Calculated properties

When Ta5Ga6 (Cmmm) is calculated with BEEF-vdW, the density of states within about 0.4 eV of the Fermi level is 0.445 states/eV per atom. When Xe (P63/mmc) (at 4 GPa) is calculated with GLLB-SC, the hole mass (harmonic mean over directions) is 0.976 m_e.